DFT results

PBEsol predicts that Al3As2Sb [Imm2] (under uniaxial strain of +1.6% in the [100] direction) has an atomic volume of 25 Å³ per atom. SevenNet-l3i5 (machine-learned potential) predicts that Ge3N8Sn3 [R-3m] ((11-20) biaxial strain, ε = +1%) has an atomic volume of 12 Å³ per atom. rev-vdW-DF2 gives CGe2Sn3 [P3m1] ((0001) biaxial strain, ε = -2.4%) an atomic volume of 22 Å³ per atom. LDA gives GaInLu3N5 [R3m] an atomic volume of 12 Å³ per atom.